Formula & System & Theory & Remark & Result \\
\hline
the gas-phase dissociation LuOF⁺ → LuF + O⁺ & - & ωB97M-V//ωB97X-D3(BJ) & not checked against measurements & reaction energy for dissociation at 0 K 10.35 eV \\
amorphous In-Ga-Zn oxide (In:Ga:Zn = 5:1:6) & Ga atom (bonded to 5 O; 3.81 Å from the defect) at interstitial H (charge -1; as a hydroxyl; nearest metals Zn at 2.4 Å, Zn at 2.5 Å, In at 2.7 Å, Zn at 2.9 Å and Zn at 3.3 Å) & DFT (r2SCAN) & not checked against measurements; a learned potential made the glass; it may ionize in a larger cell; metals trap two of the electrons, and in HSE06 such forms are almost never as stable as charge +1; without the cell's charged background, about 0.2 eV higher per unit of positive charge; with the core hole its sign may differ & Ga 1s BE shift (initial state only) vs. mean Ga BE of the defect-free film -0.15 eV; initial-state gallium 1s core-electron binding energy minus that of the same atom without the defect -0.27 eV \\
SiO2/Si0.75Ge0.25(001) strained to Si & Si dangling bond (backed by two Si and one Ge, a centre of the Pb family) near the interface, 0.9 Å into the Si0.75Ge0.25 from interface 1, total charge 0, reaction: Si• + H2 → Si-H + H & HISS + transition-state theory with a kT/h prefactor & one path at one site in one model; the released atom ends up bonded, not free; the same calculation in HSE06 missed its lab check & log10 of the forward rate constant (s⁻¹) from the ZPE-corrected barrier at 125 °C 1.3; log10 of the forward rate constant (s⁻¹) from the ZPE-corrected barrier at 400 °C 6.3 \\
amorphous indium gallium zinc oxide with an atomic ratio of In:Ga:Zn = 2:1:1 & O atom (bonded to 2 In and 2 Zn; 3.37 Å from the defect) at interstitial H (charge -1; as H on metal; nearest metals Ga at 1.8 Å, In at 2.1 Å, Zn at 2.6 Å, Zn at 2.7 Å and In at 3.0 Å) & HSE06 on r2SCAN geometries & such values missed their lab check; a learned potential made the glass; usually not the lowest form at this charge & NQCC C_Q for ¹⁷O 2.41 MHz \\